Calculated properties

rutile osmium(IV) oxide (r2SCAN-relaxed structure) was studied in HSE06, where its specific Sharvin conductance, (001) plane equals 0.303 ×10¹⁵ S/m², its specific Sharvin conductance, (100) plane equals 0.392 ×10¹⁵ S/m², its specific Sharvin conductance, (110) plane equals 0.386 ×10¹⁵ S/m², its specific Sharvin conductance, (101) plane equals 0.356 ×10¹⁵ S/m² and its specific Sharvin conductance, (111) plane equals 0.360 ×10¹⁵ S/m².